Simulation summary

[ωB97X-D3(BJ)] gaseous SiH3OO, name: silylperoxyl radical: Hirshfeld charge summed over the atoms of the SiH₃ moiety = 0.22 e, minimum Hirshfeld atomic charge q(O) = -0.13 e, most positive stockholder (Hirshfeld) charge of any O atom = -0.09 e, sum of Hirshfeld atomic spin populations over the SiH₃ group = 0.03, min. Hirshfeld spin on one O atom = 0.27, highest Hirshfeld atomic spin density on any O atom = 0.70